Cu2O [Pn-3m], B on Cu's site, in the growth that favours it most, with chemical potentials relative to the elements of -4.19 eV for B and 0 eV for Cu; r2SCAN with HSE06 band edges (remark: not checked against measurements); E_f(q = +2, E_F = E_VBM): 3.35 eV; E_f(q = +1, E_F = E_VBM): 3.74 eV; E_f(q = 0, E_F = E_VBM): 4.69 eV; defect formation enthalpy with the Fermi energy at midgap: 4.69 eV
elementary step CCCHCHCCO* + * → CCHCHCC* + CO* on Mo(111); harmonic transition-state theory on rev-vdW-DF2 (remark: this method missed its lab check on barriers; the saddle has no imaginary mode on a rigid slab); log10 of the forward rate constant in s⁻¹ at 200 °C: 5.8; log10 of the forward rate constant in s⁻¹ at 300 °C: 7.2; log10 of the forward rate constant in s⁻¹ at 400 °C: 8.1
2H-tungsten diselenide [#194], Co_i; hybrid DFT (HSE06); distance between Co and its nearest neighbor Se in the +1 charge state: 2.29 Å; distance between Co and its nearest neighbor Se in the 0 charge state: 2.26 Å
gas-phase reaction BH2(NMe2) → BH3 + MeN=CH2; ωB97M-V (remark: not checked against measurements; the saddle lies below the separated products); ΔH‡_298K for a single step: 231.4 kJ mol⁻¹; single-step Gibbs free energy barrier at 298 K and 1 bar: 228 kJ mol⁻¹; single-step Gibbs free energy barrier at 500 K and 1 bar: 225 kJ mol⁻¹; single-step Gibbs free energy barrier at 700 K and 1 bar: 223 kJ mol⁻¹; ΔS‡ (298 K, 1 bar), one step: 12 J/(mol K)
one Al atom on free-standing monolayer 1H-MoS2 with two S vacancies, one in each face and as close as they can be, at 2% biaxial tension, at the transition state for passing through; r2SCAN+rVV10; perpendicular distance from the mid-plane of the sheet: 1.00 Å; electrons lost by Al according to Bader charge analysis: 1.27 e; Al magnetic moment (Hirshfeld): 0.01 μ_B; net spin moment: 1 μ_B; closest Al–S distance: 2.38 Å; closest Al–Mo distance: 2.47 Å
bcc Mo(211) with a thin SiC capping layer made by melt-quenching, 44 atoms/nm² layer, averaged over 2 samples, 146 Å² surface cell; PBEsol + Boltzmann transport (remark: the same calculation in r2SCAN missed its lab check; a learned potential made the layer); fraction of drift momentum lost in surface scattering, 1 - p (0 if specular): 0.749; dρ/d(1/t) per surface in the thick-film limit, averaged over transport directions: 8.34 μΩ cm nm; resistivity increase due to surface scattering times film thickness, per surface, for thick films carrying current along [1-1-1]: 7.25 μΩ cm nm; resistivity increase due to surface scattering times film thickness, per surface, for thick films carrying current along [01-1]: 9.43 μΩ cm nm
bare RuAl(110), O atom (in C6H15O3Si; bonded to C and Si, and to Al of the surface) of reacted Si(OEt)4 (split into C6H15O3Si (on Al and Ru) and C2H5O (on Al and Ru)), coverage 1.00 per nm²; RPBE ΔSCF on r2SCAN+rVV10 geometries (remark: not checked against measurements; other products may be lower); core-level O 1s binding-energy shift (relative to O bonded to C and Si in gaseous Si(OEt)4, after adding the adsorbate-free surface's work function): -0.56 eV
gas-phase dissociation Sn(OtBu)⁺ → Sn + OtBu⁺ (rearranged); ωB97M-V//ωB97X-D3(BJ) (remark: not checked against measurements; an atom's spin-orbit lowering may be too small); dissociation energy D_0: 2.80 eV
polar orthorhombic (Pca21) ZrO2 with Sc on 6.25% of the cation sites and compensating vacancies on 1.56% of the O sites, (111) film at +3% biaxial strain, one quasi-random Zr30Sc2O63 cell, single domain, axis 1 the long one and 3 along the polarization as counted from fluorite; DFT (PBEsol) (remark: not checked against measurements; the polar phase is strongly distorted); piezoelectric strain coefficient d33,f of a clamped thin film, normal to the film plane: 9.43 pm/V
amorphous SiO2 with 4.1 OH per nm², surface O atom (bonded to Si, and to Hf of the adsorbate; 0.4 Å below the adsorbate-free surface's top heavy atom; one of 2 alike) beside the adsorbed product of the step (O)2Hf(NEtMe)2* + H2O → (O)2Hf(NEtMe)(OH)* + HNEtMe (earlier: Hf(NEtMe)4 binds at O-H and loses NEtMe as HNEtMe, then the grafted group loses NEtMe as HNEtMe to another O-H), coverage 0.69 per nm²; r2SCAN ΔSCF on r2SCAN+rVV10 geometries (remark: its lab check passed, but had no case like this; one small patch, and a learned potential made the glass; the surface is metastable, as it has a lower form; the product may have lower forms); O 1s XPS binding energy referred to the vacuum level of the surface before adsorption and calibrated to a single measured peak: 536.98 eV; XPS chemical shift of O 1s from the substrate component: -1.22 eV; O 1s BE shift from the substrate line (initial-state part only): -0.78 eV; O 1s core-level shift from the substrate line (final-state part only): -0.44 eV
bare Cu(111) surface, RuO4 adsorbed on a full inhibitor layer of acetylacetone (enol) (bound by Hacac → C5H7O2* + ½ H2; 2.7 per nm²), 1.48 nm² surface unit cell; rev-vdW-DF2//r2SCAN+rVV10 (remark: not checked against measurements; the inhibitors move aside, over an unknown barrier); E_ads of the molecule (negative = bound): -2.95 eV
a-In–Ga–Zn–O with cation ratio In:Ga:Zn = 3:2:1, In atom (neighbours O at 2.15, 2.19, 2.21 and 2.24 Å; nearest metal Ga at 3.12 Å; 2.0 Å from the defect) with the most spin in its sphere at an O vacancy holding one H (charge 0; as H on metal; the missing O was bonded to 1 In, 1 Ga and 1 Zn; nearest metals Ga at 1.9 Å, In at 2.0 Å, Zn at 2.3 Å, In at 2.8 Å and Ga at 3.0 Å); HSE06 on r2SCAN geometries (remark: not checked against measurements; a learned potential made the glass; it may ionize in a larger cell; this method's Ga and In couplings were 30 to 70% too small in two measured radicals; the isotropic part lacks core polarization; this form is never the stable one in HSE06); ¹¹⁵In Fermi contact hyperfine coupling: 4991 MHz; ¹¹⁵In hyperfine coupling tensor principal component (smallest in magnitude): 4911 MHz; ¹¹⁵In HFCC (intermediate-magnitude principal component): 4913 MHz; ¹¹⁵In A-tensor principal value (largest by absolute value): 5147 MHz